Simulation summary

With DFT-HSE06, we obtain for AlB3N4 (11-20) (space group R3m, rhombohedral) (5.4 Å thick) an ionization energy of 6.3 eV.
With DFT-PBEsol, we obtain for rutile tin dioxide (101) (space group P42/mnm, tetragonal) (10.7 Å thick) an ionization energy of 7.3 eV. Experimentally, SnO2 (P42/mnm) has an ionisation energy of 7.9 eV (valence band maximum relative to vacuum).